Calculated properties

r²SCAN+rVV10 run on Ba2NiZn (space group R3m) finished: nearest-neighbour bond length d(Ni–Zn) = 2.52 Å, nearest-neighbour bond length d(Ba–Ni) = 3.29 Å, nearest-neighbour bond length d(Ba–Zn) = 3.29 Å
DFT (r2SCAN) run on Ti₃VC₄ (space group Cmmm, #65) finished: nearest-neighbour bond length d(V–C) = 2.11 Å, nearest-neighbour bond length d(Ti–C) = 2.14 Å
DFT (r2SCAN) run on lanthanum copper oxyselenide (space group P4/nmm, #129) finished: nearest-neighbour bond length d(La–O) = 2.38 Å, nearest-neighbour bond length d(Cu–Se) = 2.51 Å
DFT (r2SCAN) run on SrGa₂Sb₂O₇ (space group R32, #155) finished: nearest-neighbour bond length d(Ga–O) = 1.80 Å, nearest-neighbour bond length d(Sb–O) = 1.97 Å, nearest-neighbour bond length d(Sr–O) = 2.58 Å